| Compound | Space group | System | Functional | Remark | Result |
|---|---|---|---|---|---|
| SnBiSbSe<sub>4</sub> | - | two-dimensional crystal | PET-OMAD-S (machine-learned potential) | - | mean 2D Young's modulus 52.90 N/m |
| fcc Nb | - | - | rev-vdW-DF2 | doubtful: the cell is unstable against strain in DFT | single-crystal elastic constant C11 -29.94 GPa; single-crystal elastic constant C12 266.7 GPa; single-crystal elastic constant C44 -72.61 GPa |
| ordered Ga<sub>0.25</sub>Al<sub>0.75</sub>Sb | P-4m2, No. 115 | - | PBE | - | calculated lowest direct bandgap 0.955 eV |
| K<sub>2</sub>Na<sub>2</sub>OI<sub>2</sub> | I4/mmm, No. 139 | +5.4% shear deformation between [100] and [001] | r2SCAN | - | strain energy 1.717 meV per atom; shear stress 0.332 GPa |
| YGa<sub>7</sub>N<sub>8</sub> | Cmmm, No. 65 | - | PBE | - | density of states within about 0.4 eV of the Fermi energy 0.021 states/eV per atom |
| CaTa<sub>2</sub>O<sub>6</sub> | P4<sub>2</sub>/mnm, No. 136 | +1.6% biaxial strain parallel to (100) | PBE | - | half-trace of the in-plane stress tensor (compression negative) 4.346 GPa |
| Hf<sub>2</sub>Ti<sub>2</sub>NbN<sub>5</sub> | Cm, No. 8 | - | PBE | doubtful: it includes the strain energy of another functional's geometry | enthalpy of formation -1.57 eV per atom |
| Ca<sub>3</sub>Ag<sub>3</sub>P<sub>2</sub>As | P-6, No. 174 | - | PBE | doubtful | single-crystal elastic constant C44 40.59 GPa; Hill-averaged Poisson ratio 0.250; polycrystalline longitudinal sound velocity 4.772 km s⁻¹; transverse elastic wave velocity in the polycrystal 2.755 km s⁻¹; Debye temperature derived from elastic moduli 331.5 K |